In$_{3}$PdPt$_{12}$ (space group No. 123), In-site Ge (site 1 of 2), substituted fraction x = 1/6 by r2SCAN+D3(BJ) => mean density of states in a window of roughly ±0.4 eV centred on E$_{F}$ 0.782 states/eV per atom